| formula | symmetry | method | remark | S_F, summed over both spins [Å⁻²] | ⟨v_F⟩ [×10⁵ m/s] | g(E_F), electronic density of states per atom at the Fermi level [states/(eV atom)] |
|---|---|---|---|---|---|---|
| GaPtSc | Pnma, #62 | r²SCAN + SOC | not checked against measurements | 20.8 | 5.62 | 0.431 |
| Ag2Ca | Imma, #74 | HSE06 | not checked against measurements | 20.7 | 9.92 | 0.310 |
| CoYSi2 | Cmcm, #63 | LAK | not checked against measurements | 23.8 | 5.80 | 0.421 |